With HSE, we obtain for the point defect C_P in ordered In0.25Al0.75P [P-43m, no. 215] (chemically ordered alloy) a shortest C–Al bond length, q = -1 of 2.01 angstrom and a displacement of C from the lattice site in charge state -1 of 0.03 angstrom.